Simulation summary

CoAg in P6̄m2, no. 187, -2% biaxial strain in the (11-20) plane | DFT-PBEsol | DOS near E_F (about ±0.2 eV) 1.186 states/eV per atom | average electron speed at the Fermi level 2.900 10⁵ m/s | spin polarization near the Fermi level -74.75 % | maximum site-projected spin moment 1.725 μ_B | half-trace of the in-plane stress tensor (compression negative) -4.728 GPa